Compound  Symmetry  Theory  Result
TaRe2Al  Fm-3m  r2SCAN  net spin moment 0.00 μB/atom
KAgSe  P4/nmm  r2SCAN+rVV10  formation enthalpy -0.80 eV/atom